{"compound": "HfCdMgLi2O5", "space_group": "No. 8", "method": "HSE06 hybrid DFT", "calculated electronic band gap [eV]": 4.95}
{"compound": "Be6C2O3", "space_group": "R-3c", "method": "HSE06 hybrid DFT", "calculated electronic band gap [eV]": 3.34}
{"compound": "ZrBeMgSiN4", "space_group": "No. 7", "method": "r2SCAN meta-GGA", "calculated electronic band gap [eV]": 3.41}
{"compound": "RhSiSe", "space_group": "P21/c", "system": "no spin", "method": "r2SCAN+rVV10", "calculated electronic band gap [eV]": 0.75}
{"compound": "ZnGaPO", "space_group": "P21", "method": "r2SCAN+rVV10", "calculated electronic band gap [eV]": 0.26}
{"compound": "CaBaSi", "space_group": "No. 62", "method": "HSE06 hybrid DFT", "calculated electronic band gap [eV]": 0.66}
{"compound": "TiCuLa2O6", "space_group": "No. 119", "method": "HSE06 hybrid DFT", "calculated electronic band gap [eV]": 1.79}
{"compound": "RbBC8", "space_group": "No. 189", "method": "HSE06 hybrid DFT", "calculated electronic band gap [eV]": 0.63}
{"compound": "Fe5MnBi3BaK2O15", "space_group": "No. 2", "method": "r2SCAN meta-GGA", "calculated electronic band gap [eV]": 1.18}
{"compound": "CrHfP", "space_group": "No. 62", "method": "r2SCAN meta-GGA", "calculated electronic band gap [eV]": 0.00}
{"compound": "zincblende MgS", "method": "r2SCAN+rVV10", "calculated electronic band gap [eV]": 4.12}
{"compound": "Mn2KS2", "space_group": "No. 139", "method": "HSE06 hybrid DFT", "calculated electronic band gap [eV]": 1.02}